DFT results

When SiCl$_4$ on clean anatase TiO$_2$(001) (coverage 0.78 per nm², intact) is calculated with r2SCAN+rVV10 (remark: the real surface's reconstruction is left out; at best metastable, as a reacted form is lower in r2SCAN+rVV10), the shortest Cl-Ti bond length between adsorbate and surface is 2.42 angstrom, the shortest Si-O bond length between adsorbate and surface is 1.63 angstrom and the largest adsorption-induced change in Si-Cl bond length is 0.288 angstrom.

When SiMeCl3 adsorbed on bare TiN(100) (coverage 0.86 per nm², intact) is calculated with rev-vdW-DF2 (remark: at best metastable, as a reacted form is lower in r2SCAN+rVV10), the shortest Cl-Ti bond length between adsorbate and surface is 2.53 angstrom.